Calculated properties

GW (G0W0 from PBE) gives SnSSe [P6$_3$mc] (under biaxial strain of +2% in the (0001) plane) a calculated smallest direct gap of 1.634 eV.

evGW@r2SCAN predicts that Ruddlesden–Popper K$_3$Cd$_2$F$_7$ [I4/mmm] has a calculated smallest direct gap of 9.559 eV and a median energy of the optical transitions of 20.01 eV.